DFT results

Compound, Symmetry, Method, Hole eff. mass (directional harmonic avg.) [m_e]
AsBrC, R3m, r2SCAN+D3(BJ), 1.071